First-principles data

K5H4I (space group Immm) was studied in DFT-PBEsol, where its lowest optical-branch frequency at the BZ center (negative for an imaginary mode) equals -58.31 1/cm, its direction-averaged optical dielectric constant equals 2.890 and its n∞ (orientational average) equals 1.700.
ε-tantalum mononitride (space group P-62m) ((0001) in-plane biaxial strain of +0.8%) was studied in DFT-r2SCAN, where its strain along the (0001) plane normal equals -0.355 %.
Within DFT-HSE06, AuAgCl6 (space group R-3) ((0001) in-plane biaxial strain of -1.5%) is found to have a lowest optical-branch frequency at the BZ center (negative for an imaginary mode) of 57.45 1/cm.
RbP3 (space group I4/mcm) was studied in DFT-r2SCAN (remark: without LO-TO splitting), where its highest-frequency Γ mode without LO–TO splitting equals 822 1/cm.
MgSnAsP (space group I212121) (lattice parameters set to MgGeAsP values) was studied in DFT-HSE06, where its theoretical minimum direct energy gap equals 1.702 eV.
Ti2Se (space group P63/mmc) was studied in DFT-HSE06, where its ΔEf equals -0.8 eV atom⁻¹.
Within DFT-PBEsol, ordered ZnS0.8Te0.2 (space group I-4m2) is found to have an elastic stiffness constant C13 of 57.87 GPa, an elastic stiffness constant C33 of 94.64 GPa, an elastic stiffness constant C44 of 41.59 GPa, a Poisson's ratio (Voigt–Reuss–Hill average) of 0.308, a vL (polycrystal) of 4.934 km/s and a transverse acoustic velocity vT in polycrystalline form of 2.599 km/s.
Within PBEsol+D3, Cs2Li4AsSb (space group Pmm2) is found to have a mean atomic volume of 28 A^3/atom.
Ba3Ga2O6 (space group I4/mmm) was studied in DFT-PBEsol, where its mean atomic volume equals 15 A^3/atom.
Within rVV10, HgGaF4 (space group P-1) (remark: without LO-TO splitting) is found to have a highest-frequency Γ mode without LO–TO splitting of 544 1/cm.
Within DFT-HSE06, CsMgAgS2 (space group Cmme) (+3% biaxial strain in the (010) plane) is found to have a maximum distance from S to its first-shell neighbors of 2.483 Å and a strain along the (010) plane normal of -1.702 %.
Within PET-OMat-S+D3(BJ) (machine-learned potential), MgCd3HgS5 (space group R3m) (remark: without LO-TO splitting) is found to have a highest-frequency Γ mode without LO–TO splitting of 367 1/cm.
Mg2CdHgS2Se2 (space group Pmm2) (+3% (010) biaxial strain, out-of-plane dimension fixed) was studied in DFT-PBEsol (remark: doubtful), where its εs equals 11.
Within DFT-PBEsol, YScAl2N4 (space group C2/m) ((001) in-plane biaxial strain of +4.5%) is found to have a strain energy of 38.25 meV per atom and an average in-plane stress (tensile positive) of 11.91 GPa.
Within DFT-r2SCAN, YAlAs2 (space group P3m1) is found to have a mean atomic volume of 28 A^3/atom.
KBrF2 (space group P63/mmc) was studied in TASK, where its hole eff. mass (directional harmonic avg.) equals 2.700 m_0.